Calculated properties

PtAg2Sn4 (C2/m) by PET-OMat-S (machine-learned potential) -> lowest q = 0 optical phonon frequency ν_opt (minus sign if imaginary) 45.64 cm-1
BaLaFeNbO6 (I-4) by MACE-MPA-0 (machine-learned potential) -> lowest q = 0 optical phonon frequency ν_opt (minus sign if imaginary) -110.3 cm-1
Mo2IrO6 (P-3m1) by SevenNet-l3i5 (machine-learned potential) (remark: not the ground state; doubtful: it relaxed to a cell whose proportions differ from the given one's by over 8%) -> lowest q = 0 optical phonon frequency ν_opt (minus sign if imaginary) 81.68 cm-1
C12H11Cl3CoN6 (P-1), P = 3 GPa by rVV10 -> lowest q = 0 optical phonon frequency ν_opt (minus sign if imaginary) 29.76 cm-1
Hf3Pt2FeAl3 (P-62m) by PBEsol -> lowest q = 0 optical phonon frequency ν_opt (minus sign if imaginary) 98.40 cm-1
LaCu2O4 (I4_1/a) by SevenNet-l3i5 (machine-learned potential) -> lowest q = 0 optical phonon frequency ν_opt (minus sign if imaginary) 122.0 cm-1
RbRhS2 (R-3m) by PBEsol -> lowest q = 0 optical phonon frequency ν_opt (minus sign if imaginary) 83.89 cm-1
Mg4Au8Al3Si (Pm-3m) by SevenNet-l3i5 (machine-learned potential) -> lowest q = 0 optical phonon frequency ν_opt (minus sign if imaginary) -29.80 cm-1